Formula & Symmetry & System & Method & Remark & a$_{iso}$(²⁷Al) [MHz] & ²⁷Al anisotropic hyperfine constant b (A∥ = a + 2b) [MHz] \\
\hline
alpha-Al$_{2}$O$_{3}$ & - & V$_{\mathrm{Al}}$-F$_{\mathrm{O}}$, charge 0, spin 1, about C1 symmetry, nucleus: Al with 6 O at 1.82 to 1.99 Å, 1.93 Å from the atom with the most spin & r2SCAN on HSE06 geometries & the isotropic part lacks core polarization & -10.6 & 0.57 \\
wurtzite AlN & P63mc & interstitial N, charge 0, spin 1/2, about Cs symmetry, nucleus: Al with 4 N at 1.87 to 1.90 Å, 4.44 Å from the atom with the most spin, mean of 2 alike & DD-PBE0 on HSE06 geometries & the isotropic part lacks core polarization & 4.10 & 0.64 \\